First-principles data

HSE predicts that niobium substituting for silicon (NbSi) in zinc-blende SiGe (space group F4̄3m) (ordered alloy, total magnetic moment 1 μB for q = 0 and 2 μB for q = -1) (remark: such values missed their lab check) has an energy released on relaxing charge state 0 from the equilibrium geometry of charge state -1 to its own of 0.03 eV, a Huang–Rhys factor for lattice relaxation after the charge-state change -1 → 0, evaluated in charge state 0 of 1.7, an effective harmonic phonon energy of the q = 0 potential energy curve in the 0/-1 configuration coordinate diagram of 19 meV, an energy released on relaxing charge state -1 from the equilibrium geometry of charge state 0 to its own of 0.03 eV, a Huang–Rhys factor for lattice relaxation after the charge-state change 0 → -1, evaluated in charge state -1 of 1.7 and an effective harmonic phonon energy of the q = -1 potential energy curve in the 0/-1 configuration coordinate diagram of 19 meV.

DD-r2SCAN predicts that Pd on Si's site in α-quartz SiO2 (space group P3221) (net spin 2 μB at charge 0 and 1 μB at charge -1, in a metastable form at charge 0) (remark: a lower state was found; such values missed their lab check) has an energy released on relaxing charge state 0 from the equilibrium geometry of charge state -1 to its own of 1.08 eV, a Huang–Rhys factor for lattice relaxation after the charge-state change -1 → 0, evaluated in charge state 0 of 39, an effective harmonic phonon energy of the q = 0 potential energy curve in the 0/-1 configuration coordinate diagram of 21 meV, an energy released on relaxing charge state -1 from the equilibrium geometry of charge state 0 to its own of 1.15 eV, a Huang–Rhys factor for lattice relaxation after the charge-state change 0 → -1, evaluated in charge state -1 of 36 and an effective harmonic phonon energy of the q = -1 potential energy curve in the 0/-1 configuration coordinate diagram of 24 meV.

r²SCAN predicts that interstitial titanium (Tiᵢ) in monoclinic hafnium(IV) oxide (space group P2₁/c) (total magnetic moment 0 μB for q = +4 and 1 μB for q = +3) (remark: such values missed their lab check) has an energy released on relaxing charge state +4 from the equilibrium geometry of charge state +3 to its own of 1.25 eV, a Huang–Rhys factor for lattice relaxation after the charge-state change +3 → +4, evaluated in charge state +4 of 36, an effective harmonic phonon energy of the q = +4 potential energy curve in the +4/+3 configuration coordinate diagram of 30 meV, an energy released on relaxing charge state +3 from the equilibrium geometry of charge state +4 to its own of 1.14 eV, a Huang–Rhys factor for lattice relaxation after the charge-state change +4 → +3, evaluated in charge state +3 of 41 and an effective harmonic phonon energy of the q = +3 potential energy curve in the +4/+3 configuration coordinate diagram of 23 meV.

r²SCAN predicts that interstitial hydrogen (Hᵢ) in beta-trisilicon tetranitride (space group P6₃/m) (total magnetization (μB): 1 for q = 0, 0 for q = -1, metastable minimum for q = -1) (remark: one charge is never the lowest (negative U); such values missed their lab check) has an energy released on relaxing charge state 0 from the equilibrium geometry of charge state -1 to its own of 1.91 eV and an energy released on relaxing charge state -1 from the equilibrium geometry of charge state 0 to its own of 1.56 eV.

HSE predicts that the hydrogen–phosphorus complex (Hᵢ–P_{Si}) in 4H-carborundum (space group P6₃mc) (at the h site of Si, total magnetic moment 1 μ_B for q = +1 and 0 μ_B for q = 0, metastable configuration for q = 0) (remark: one charge is never the lowest (negative U); such values missed their lab check) has an energy released on relaxing charge state +1 from the equilibrium geometry of charge state 0 to its own of 0.54 eV, a Huang–Rhys factor for lattice relaxation after the charge-state change 0 → +1, evaluated in charge state +1 of 10, an effective harmonic phonon energy of the q = +1 potential energy curve in the +1/0 configuration coordinate diagram of 48 meV, an energy released on relaxing charge state 0 from the equilibrium geometry of charge state +1 to its own of 0.53 eV, a Huang–Rhys factor for lattice relaxation after the charge-state change +1 → 0, evaluated in charge state 0 of 8.1 and an effective harmonic phonon energy of the q = 0 potential energy curve in the +1/0 configuration coordinate diagram of 60 meV.

HSE predicts that silicon substituting for nitrogen (SiN) in gallium mononitride (GaN) (total magnetic moment 1 μB for q = 0 and 0 μB for q = -1) (remark: such values missed their lab check) has an energy released on relaxing charge state 0 from the equilibrium geometry of charge state -1 to its own of 0.51 eV, a Huang–Rhys factor for lattice relaxation after the charge-state change -1 → 0, evaluated in charge state 0 of 12, an effective harmonic phonon energy of the q = 0 potential energy curve in the 0/-1 configuration coordinate diagram of 37 meV, an energy released on relaxing charge state -1 from the equilibrium geometry of charge state 0 to its own of 0.55 eV, a Huang–Rhys factor for lattice relaxation after the charge-state change 0 → -1, evaluated in charge state -1 of 12 and an effective harmonic phonon energy of the q = -1 potential energy curve in the 0/-1 configuration coordinate diagram of 40 meV.

r²SCAN predicts that phosphorus substituting for oxygen (PO) in α-aluminum(III) oxide (space group R3̄c) (total magnetic moment 0 μB for q = +7 and 1 μB for q = +6) (remark: it has rearranged away from the named sites; one charge is never the lowest (negative U); the same atoms are lower as another defect; an unsure charge correction; such values missed their lab check) has an energy released on relaxing charge state +7 from the equilibrium geometry of charge state +6 to its own of 1.82 eV, a Huang–Rhys factor for lattice relaxation after the charge-state change +6 → +7, evaluated in charge state +7 of 33, an effective harmonic phonon energy of the q = +7 potential energy curve in the +7/+6 configuration coordinate diagram of 49 meV, an energy released on relaxing charge state +6 from the equilibrium geometry of charge state +7 to its own of 1.63 eV, a Huang–Rhys factor for lattice relaxation after the charge-state change +7 → +6, evaluated in charge state +6 of 31 and an effective harmonic phonon energy of the q = +6 potential energy curve in the +7/+6 configuration coordinate diagram of 45 meV.

HISS predicts that Pt on Si's site next to interstitial Na in diamond cubic Si (space group Fd-3m) (net spin 0 μB at charge +1 and 1 μB at charge 0) (remark: the spin is unsure; such values missed their lab check) has an energy released on relaxing charge state +1 from the equilibrium geometry of charge state 0 to its own of 0.18 eV, a Huang–Rhys factor for lattice relaxation after the charge-state change 0 → +1, evaluated in charge state +1 of 10, an effective harmonic phonon energy of the q = +1 potential energy curve in the +1/0 configuration coordinate diagram of 17 meV, an energy released on relaxing charge state 0 from the equilibrium geometry of charge state +1 to its own of 0.17 eV, a Huang–Rhys factor for lattice relaxation after the charge-state change +1 → 0, evaluated in charge state 0 of 14 and an effective harmonic phonon energy of the q = 0 potential energy curve in the +1/0 configuration coordinate diagram of 12 meV.

HSE gives phosphorus substituting for oxygen (PO) in indium gallium zinc oxide (InGaZnO₄) (space group P2/m) (cation-ordered structure, O site coordinated by 3 In + 1 Zn (mean distance 2.12 Å), total magnetic moment 1 μB for q = +4 and 0 μB for q = +3) (remark: it has rearranged away from the named sites; one charge is never the lowest (negative U); an unsure charge correction; such values missed their lab check) an energy released on relaxing charge state +4 from the equilibrium geometry of charge state +3 to its own of 1.24 eV.

r²SCAN predicts that interstitial N in β-Ga2O3 (space group C2/m) (net spin 2 μB at charge +1 and 1 μB at charge 0, in a metastable form at charge +1) (remark: such values missed their lab check) has an energy released on relaxing charge state +1 from the equilibrium geometry of charge state 0 to its own of 1.12 eV, a Huang–Rhys factor for lattice relaxation after the charge-state change 0 → +1, evaluated in charge state +1 of 28, an effective harmonic phonon energy of the q = +1 potential energy curve in the +1/0 configuration coordinate diagram of 34 meV, an energy released on relaxing charge state 0 from the equilibrium geometry of charge state +1 to its own of 1.35 eV, a Huang–Rhys factor for lattice relaxation after the charge-state change +1 → 0, evaluated in charge state 0 of 29 and an effective harmonic phonon energy of the q = 0 potential energy curve in the +1/0 configuration coordinate diagram of 42 meV.

HISS gives Y on Al's site next to a vacancy of Al in wurtzite AlN (space group P63mc) (net spin 2 μB at charge -1 and 1 μB at charge -2, in a metastable form at charge -1) (remark: such values missed their lab check) an energy released on relaxing charge state -1 from the equilibrium geometry of charge state -2 to its own of 0.88 eV, a Huang–Rhys factor for lattice relaxation after the charge-state change -2 → -1, evaluated in charge state -1 of 16, an effective harmonic phonon energy of the q = -1 potential energy curve in the -1/-2 configuration coordinate diagram of 47 meV, an energy released on relaxing charge state -2 from the equilibrium geometry of charge state -1 to its own of 0.92 eV, a Huang–Rhys factor for lattice relaxation after the charge-state change -1 → -2, evaluated in charge state -2 of 16 and an effective harmonic phonon energy of the q = -2 potential energy curve in the -1/-2 configuration coordinate diagram of 50 meV.